Simulation summary

## the reaction AlI2* → AlI* + I* on Al-terminated D023-ZrAl3(110)
rev-vdW-DF2 results
remark: this method missed its lab check
activation barrier from the adsorbed reactant: 0.16 eV

## splitting of surface-bound (CH₃)₃CNH₂ into surface-bound CH₃C(CH₂)(CH₃)NH₂ and H on the molybdenum (110) surface already carrying 2.3 cyclopentadienyl ligands per square nanometer, 1.75 nm² surface supercell
rev-vdW-DF2 results
remark: this method missed its lab check on clean surfaces' barriers
activation barrier from the adsorbed reactant: 0.72 eV

## the reaction PF3* → PF2* + F* on Mo/Si-terminated tetragonal MoSi2(110)
optB88-vdW//rev-vdW-DF2 results
remark: the same calculation in rev-vdW-DF2 missed its lab check
activation barrier from the adsorbed reactant: 0.76 eV
energy of the transition state relative to the gas-phase reactant: -0.97 eV

## reaction RuCp2* → Ru(cyclo[CCHCHCHCH])(Cp)* + H* on Al-terminated RuAl(100) precovered with 16.1 H per nm², 1.61 nm² surface supercell
optB88-vdW//rev-vdW-DF2 results
remark: the same calculation in rev-vdW-DF2 missed its lab check on clean surfaces' barriers; the barrier may be too high, as the path starts above the reactants' lowest state; the barrier may be too low, as DFT didn't follow the whole path
activation barrier from the adsorbed reactant: 0.93 eV

## reaction Rh(acac)(cod)* → Rh(acac)* + cod* on Rh(211) precovered with 4.5 Si per nm², 1.78 nm² cell, acac: acetylacetonate, cod: 1,5-cyclooctadiene
rev-vdW-DF2 results
remark: this method missed its lab check on clean surfaces' barriers; DFT didn't follow the whole path
activation barrier from the adsorbed reactant: 1.01 eV
energy of the transition state relative to the gas-phase reactant: -2.18 eV

## CH₂NH(ads) → CHNH(ads) + H(ads) on Al-terminated NiAl(100)
RPBE//rev-vdW-DF2 results
activation barrier from the adsorbed reactant: 0.77 eV
energy of the transition state relative to the gas-phase reactant: -1.37 eV

## BHF(ads) → BH(ads) + F(ads) on the Ir(100) surface
optB88-vdW//rev-vdW-DF2 results
remark: the same calculation in rev-vdW-DF2 missed its lab check
activation barrier from the adsorbed reactant: 0.72 eV

## reaction cyclo[CCHCHCHCH]* → cyclo[CCCHCHCH]* + H* on Al-terminated Ni₂Al₃(101̄1)
RPBE//rev-vdW-DF2 results
remark: the barrier may be far too high, as the path may not begin at the reactant's lowest pose
activation barrier from the adsorbed reactant: 1.52 eV

## reaction HfCpNCl* → HfCpN* + Cl* on Hf/N-terminated HfN(100)
r²SCAN+rVV10//rev-vdW-DF2 results
remark: the same calculation in rev-vdW-DF2 missed its lab check
activation barrier from the adsorbed reactant: 0.69 eV

## the reaction Ru(acac)2(CO)2* → Ru(acac)(CO)2* + acac* on Ru(0001) precovered with 15.7 Zn per nm², 1.59 nm² cell, acac: acetylacetonate
optB88-vdW//rev-vdW-DF2 results
remark: the same calculation in rev-vdW-DF2 missed its lab check on clean surfaces' barriers; DFT didn't follow the whole path
activation barrier from the adsorbed reactant: 0.96 eV
energy of the transition state relative to the gas-phase reactant: 0.28 eV

## reaction NiCp(NO)* → Ni(cyclo[CCHCHCHCH])(NO)* + H* on Ni/Si-terminated NiSi(111) precovered with 2.6 H per nm², 1.16 nm² surface supercell
optB88-vdW//rev-vdW-DF2 results
remark: the same calculation in rev-vdW-DF2 missed its lab check on clean surfaces' barriers; the layer rearranges into a higher form than its reference, and a lower one may exist
activation barrier from the adsorbed reactant: 1.65 eV
energy of the transition state relative to the gas-phase reactant: -0.72 eV
energy of the transition state less that on the clean surface, both relative to the gas: 0.37 eV

## reaction SiH2Cl2* → SiH2Cl* + Cl* on Si-terminated C54-TiSi2(111) precovered with 3.9 (Cp) per nm², 1.82 nm² surface supercell
rev-vdW-DF2 results
remark: this method missed its lab check on clean surfaces' barriers; the layer has a lower arrangement that the search missed; the barrier may be too high, as the path starts above the reactants' lowest state; only an estimate, as no saddle converged; further bonds break past the saddle
activation barrier from the adsorbed reactant: 1.22 eV
energy of the transition state relative to the gas-phase reactant: 0.87 eV

## reaction CH₃C* → CH₃* + C* on Al/Cu-terminated θ-CuAl₂(101)
rev-vdW-DF2 results
remark: this method missed its lab check
activation barrier from the adsorbed reactant: 1.52 eV

## H elimination from adsorbed CH₄ to adsorbed CH₃ on Si-terminated Mo₃Si(110) already carrying 7.4 CH₃/nm², 1.35 nm² surface supercell
r²SCAN+rVV10//rev-vdW-DF2 results
remark: the same calculation in rev-vdW-DF2 missed its lab check on clean surfaces' barriers; the layer has a lower arrangement that the search missed; the barrier may be too high, as the path starts above the reactants' lowest state; the layer rearranges into a higher form than its reference, and a lower one may exist
activation barrier from the adsorbed reactant: 1.22 eV
energy of the transition state relative to the gas-phase reactant: 1.09 eV
energy of the transition state less that on the clean surface, both relative to the gas: 0.14 eV

## SiI₂CH₃* dissociation into CH₃* and SiI₂* on the Si/Ti-terminated Ti₅Si₃(0001) surface
rev-vdW-DF2 results
remark: this method missed its lab check; the program warned about an electronic state
activation barrier from the adsorbed reactant: 1.55 eV

## Si₃H₈* ⟶ SiH₃SiH₂* + SiH₃* on Co/Si-terminated CoSi(100) with a PF₃ areal density of 4.3 per nm², 1.17 nm² surface supercell
rev-vdW-DF2 results
remark: this method missed its lab check on clean surfaces' barriers; only an estimate, as no saddle converged
activation barrier from the adsorbed reactant: 1.36 eV
reverse activation barrier from the separately adsorbed products: 2.03 eV
energy of the transition state relative to the gas-phase reactant: 0.18 eV
energy of the transition state less that on the clean surface, both relative to the gas: 3.26 eV

## Hf(CH₃)₂(ads) → Hf(CH₂)(CH₃)(ads) + H(ads) on HfSi(210) (Si termination, b < c < a setting)
RPBE//rev-vdW-DF2 results
activation barrier from the adsorbed reactant: 1.12 eV

## the reaction SiFI2* → SiFI* + I* on Si-terminated ZrSi2(021) (axes c < a < b)
r²SCAN+rVV10//rev-vdW-DF2 results
remark: the same calculation in rev-vdW-DF2 missed its lab check
activation barrier from the adsorbed reactant: 0.41 eV

## the reaction Co(CO)3(NO)* → Co(CO)3* + NO* on Al/Co-terminated CoAl(110) precovered with 14.3 Al per nm², 0.91 nm² cell
optB88-vdW//rev-vdW-DF2 results
remark: the same calculation in rev-vdW-DF2 missed its lab check on clean surfaces' barriers; the surface itself rearranges; the layer rearranges into a lower form than its reference; an adsorbed state may be short-lived; only an estimate, as no saddle converged
activation barrier from the adsorbed reactant: 0.27 eV

## the reaction AlCl3* → AlCl2* + Cl* on Al/Rh-terminated RhAl(110) precovered with 5.9 Cl per nm², 1.01 nm² cell
r²SCAN+rVV10//rev-vdW-DF2 results
remark: the same calculation in rev-vdW-DF2 missed its lab check on clean surfaces' barriers; an adsorbed state may be short-lived; the saddle has no imaginary mode on a rigid slab; the layer rearranges into a higher form than its reference, and a lower one may exist
activation barrier from the adsorbed reactant: 0.56 eV

## reaction Si2H6* → 2 SiH3* on Ni-terminated δ-Ni2Si(100) (axes b < a < c) precovered with 5.7 Cl per nm², 1.05 nm² surface supercell
RPBE//rev-vdW-DF2 results
remark: the layer rearranges into a higher form than its reference, and a lower one may exist; it may split as it lands; a lower path, on which other bonds change too, may exist
activation barrier from the adsorbed reactant: 1.46 eV